[rev-vdW-DF2] surface-bound Si(CH3)3(OC(CH3)(CHC(CH3)(O))) on Cu(111) (remark: this method missed its lab check on binding energies): Gibbs free energy change on adsorption (harmonic) at 200 °C and 10 Pa = 0.43 eV, Gibbs free energy change on adsorption (harmonic) at 300 °C and 10 Pa = 0.72 eV, Gibbs free energy change on adsorption (harmonic) at 400 °C and 10 Pa = 1.02 eV
[r2SCAN+rVV10//rev-vdW-DF2] NH2* on Al/Co-terminated CoAl(110) (remark: the same calculation in rev-vdW-DF2 missed its lab check; the slab's lower magnetic state isn't used): formation energy with NH3(g) and H2(g) as reference states = -0.73 eV
[transition-state theory on PBE0-D3(BJ)] gas-phase reaction P(nPr)3 → PH(nPr)2 + propene (remark: not checked against measurements): log10 of the high-pressure-limit unimolecular rate constant k∞ in s⁻¹ at 200 °C = -18.0, log10 of the high-pressure-limit unimolecular rate constant k∞ in s⁻¹ at 300 °C = -12.4, log10 of the high-pressure-limit unimolecular rate constant k∞ in s⁻¹ at 400 °C = -8.4
[r2SCAN ΔSCF] In2O3 in the amorphous phase, In atom (with a share of the trapped electrons; neighbours O at 2.16, 2.19, 2.24, 2.28 and 2.36 Å; nearest metal In at 3.07 Å; 1.8 Å from the defect) at an O vacancy (charge 0; the missing O was bonded to 4 In; nearest metals In at 1.6 Å, In at 1.8 Å, In at 2.4 Å, In at 2.5 Å and In at 3.7 Å) (remark: not checked against measurements; a learned potential made the glass): In 3d binding energy relative to the average for indium in the defect-free film = -0.27 eV
[rev-vdW-DF2//r2SCAN+rVV10] wurtzite ZnO(0001) with a bridging hydroxyl coverage of 5.6 OH/nm², reaction O-ZnEt* + OH → O-Zn(OH)* + Et (ligand's substitution by a radical; following O-H* + ZnEt2 → O-ZnEt* + C2H6; the grafted Zn is bonded to one O and one OH of the surface), slab model with a 1.08 nm² lateral cell (remark: not checked against measurements; the polar slab has an unscreened field): E_rxn (separated products vs. separated reactants) = -1.62 eV
[r2SCAN] 4H-SiC [P6_3mc, no. 186], Ba atom occupying a C lattice site, 2b site, CN = 4 (Si), d_avg = 1.88 Å: closest barium–silicon distance, charge state +5 = 2.71 Å, off-centre displacement of the Ba atom at charge +5 = 0.02 Å, closest barium–silicon distance, charge state +3 = 2.74 Å, off-centre displacement of the Ba atom at charge +3 = 0.04 Å, closest barium–silicon distance, charge state +2 = 2.74 Å, off-centre displacement of the Ba atom at charge +2 = 0.04 Å
[r2SCAN + transition-state theory with a kT/h prefactor] N dangling bond (backed by two Si) near the interface of nitrided SiO2 on Si0.75Ge0.25(110) strained to Si, 0.3 Å into the amorphous SiO2 from interface 2, total charge 0, reaction: N-H → bare N + H in a nearby bond (remark: one path at one site in one model; the bonds that change differ from those named; not checked against measurements): log₁₀ of the forward reaction rate (s⁻¹) including zero-point energy at 125 °C = -23.0, log₁₀ of the forward reaction rate (s⁻¹) including zero-point energy at 400 °C = -8.1, log10 of the ZPE-corrected reverse rate constant in s⁻¹ at 125 °C = -15.0, log10 of the ZPE-corrected reverse rate constant in s⁻¹ at 400 °C = -3.4
[r2SCAN on HSE06 geometries] N2 O1 Si2 [Cmc2_1, no. 36], complex of H in an interstitial position and a N antisite on the O site, charge -1, spin 1/2, about Cs symmetry, nucleus: H with 1 N at 1.03 Å, part of the defect, 2.42 Å from the atom with the most spin (remark: this charge is never the stable one): isotropic component of the ¹H hyperfine tensor = 166 MHz, T(¹H) (A∥ = A_iso + 2T) = 1.11 MHz, spin density integrated over the atom's Voronoi cell = 0.093 electrons
[RPBE + Boltzmann transport] hexagonal Pd2Si (remark: the same calculation in r2SCAN missed its lab check; the phonons aren't converged): electron mean free path λ along a at 295 K, from the ρλ product and the phonon-limited resistivity = 8.13 nm, EMFP at 295 K, ∥ c (ρλ product / phonon-limited resistivity) = 7.18 nm, current-weighted electron mean free path along the a axis at 295 K = 8.45 nm, c-axis electron mean free path at 295 K (current-weighted average) = 7.76 nm
[HSE06] O vacancy close to the interface of polar 4H-SiC surfaces with nitrided SiO2, nitrided SiO2/4H-SiC(000-1) interface 2 (C face), 5.4 Å into the a-SiO2, site coordinated by 2 Si (remark: one site in one model): total spin magnetization in charge state +2 = 0.00 μ_B, smallest Si-Si interatomic distance across the vacant site (charge state +2) = 4.54 Å
[r2SCAN] amorphous In-Ga-Zn-O (In:Ga:Zn = 2:1:3), Zn atom (bonded to 5 O; 2.91 Å from the defect) at an O vacancy (charge 0; the missing O was bonded to 2 In, 1 Ga and 1 Zn; nearest metals Ga at 1.7 Å, In at 2.1 Å, In at 2.4 Å, Zn at 2.7 Å and Zn at 2.9 Å) (remark: such values missed their lab check; a learned potential made the glass; it may ionize in a larger cell): zinc-67 quadrupolar coupling C_Q = 19.9 MHz, electric field gradient asymmetry parameter = 0.58
[r2SCAN] amorphous In-Ga-Zn-O (In:Ga:Zn = 3:1:2), Zn atom (bonded to 4 O; 2.86 Å from the defect) at an O vacancy (charge 0; the missing O was bonded to 1 In, 1 Ga and 2 Zn; nearest metals Ga at 1.7 Å, In at 1.9 Å, Zn at 2.4 Å, Zn at 2.9 Å and Zn at 2.9 Å) (remark: such values missed their lab check; a learned potential made the glass; includes a lasting rearrangement of the glass): zinc-67 quadrupolar coupling C_Q = -18.5 MHz, electric field gradient asymmetry parameter = 0.74
[harmonic transition-state theory on rev-vdW-DF2] transfer of one hydrogen atom from adsorbed C2H2 to the Mo/N-terminated β-Mo2N(001) surface to leave adsorbed CHC (remark: this method missed its lab check on barriers): 200 °C forward rate constant, log10(k/s⁻¹) = 10.4, 300 °C forward rate constant, log10(k/s⁻¹) = 10.9, 400 °C forward rate constant, log10(k/s⁻¹) = 11.2, log10 of the site-normalized backward rate constant in s⁻¹ at unit coverages, 300 °C = 8.0, base-10 logarithm of the reactive sticking coefficient at 300 °C = 0.0
[r2SCAN+rVV10] rutile-type TiO2, (100) film strained 25% of the way to the lattice of MoO2, space group Pnnm (remark: not checked against measurements): strain energy relative to the unstrained cell = 9.7 meV per formula unit, average biaxial stress (+ tensile, − compressive) = -2.1 GPa, film in-plane strain set through the basal cell parameter (positive in tension) = 1.44 %, in-plane strain εc imposed through lattice constant c (tensile > 0) = -1.44 %
[PBE0-D3(BJ)//ωB97X-D3(BJ)] dissociation of CHFBr2 into CFBr2 and H in the gas phase (remark: not checked against measurements): BDE(0 K) = 3.92 eV
[PBE0-D3(BJ)/SMD//B3LYP-D4] aqueous Si-N bond scission in Si(NH2)F2-N(SiH3)2 (a cluster representing silicon nitride) by HF in the presence of H3O⁺, 3 extra explicit H2O, [preassociated etchant] = 1 M, associative alternative to the lowest-energy path found (remark: this method missed its lab check; ωB97M-V's Si-N barriers are far below those from measured etch rates): Gibbs free energy barrier at 25 °C (largest rise from the reactants or any preceding minimum) = 31.0 kJ/mol